First-principles data

r2SCAN+rVV10 run on one Se atom on ML h-BN (freestanding, no defects) (remark: bonds of the sheet break open; the atom probably desorbs more easily than it passes) finished: zero-point correction to the barrier to pass through the sheet from where it lands = 0.02 eV
r2SCAN+rVV10 run on single S atom on freestanding graphene with one C monovacancy (remark: only between two bound sites, not for getting free) finished: zero-point correction to the barrier to pass through the sheet from where it lands = 0.00 eV
r2SCAN+rVV10 run on atomic bromine (one atom) on a freestanding monolayer h-BN nanosheet with a single N-site vacancy, the relaxed defect's two sides differ, and one is called the upper (remark: the atom probably desorbs more easily than it passes; assumes that the spin changes freely) finished: zero-point correction to the barrier to pass through the sheet from where it lands (from above) = 0.02 eV
r2SCAN+rVV10 run on one Br atom on suspended graphene with a hexagonal hexavacancy whose 6 edge carbons are substituted with O (remark: the atom probably desorbs more easily than it passes) finished: zero-point correction to the barrier to pass through the sheet from where it lands = 0.00 eV